First-principles data

Crystal & Space group & Functional & Remark & Magnetization M [μ_B/atom] \\
\hline
Hf3ZrO8 & I-42m & DFT-r2SCAN & - & 0.0 \\
CaGeN & C2/m & DFT-r2SCAN & - & 0.0 \\
BaKPSe4 & Pnma & r2SCAN+rVV10 & - & 0.0 \\
OZr3 & R32 & DFT-r2SCAN & - & 0.0 \\
Hg3BeTe4 & P-43m & r2SCAN+rVV10 & - & 0.0 \\
Ga2O7Sb2Sr & R32 & DFT-HSE06 & - & 0.0 \\
B3MoNb & Cmcm & DFT-r2SCAN & - & 0.0 \\
Er7I12Ir & R-3 & DFT-HSE06 & 4f moments left out & 0.0 \\
BaNb2O3(AsO4)2 & R-3c & DFT-HSE06 & - & 0.0 \\
Ga3AlN4 & Pm & r2SCAN+rVV10 & - & 0.0 \\
Ba2N & R-3m & vdW-DF-cx & - & 0.0 \\
RhRuSc2 & Fm-3m & DFT-r2SCAN & - & 0.0 \\
BaO9Ti4 & Pmmn & DFT-r2SCAN & - & 0.0 \\
AlCHf2 MAX phase & P63/mmc & r2SCAN+rVV10 & - & 0.0 \\
GaPr4Se3 & Pm-3m & DFT-r2SCAN & 4f moments left out & 0.0 \\
AlCrMgO4 spinel & Imma & DFT-r2SCAN & - & 0.0 \\